We ran GGA-PBEsol on vacancy-ordered double perovskite rubidium hexaiodoplatinate (+3% biaxial strain in the (001) plane, other dimensions held) (remark: without LO-TO splitting) and found that its highest optical phonon frequency at Γ is 182 cm^-1.

When PbAs2O6 in P-31m (on the lattice of HgAs2O6) is calculated with GGA-PBEsol, the average nearest-neighbor distance ⟨dNN⟩ is 1.902 Å and the ⟨dNN⟩ (Pb site, 6-fold coordination) is 2.414 Å.

We ran PBE+D3(BJ) on MoAsI in Pnma (-0.5% biaxial strain in the (001) plane) and found that its density of electronic states g(E) within roughly 0.4 eV on either side of the Fermi level is 0.582 states/eV per atom, its total energy per atom referenced to zero strain is 0.604 meV per atom and its average in-plane stress (tensile positive) is -0.821 GPa.

When ordered Mg0.75Zn0.25O in Pm-3m (+2.4% shear strain between [001] and [110]) is calculated with r²SCAN, the total energy per atom referenced to zero strain is 2.356 meV per atom and the shearing stress is 3.352 GPa.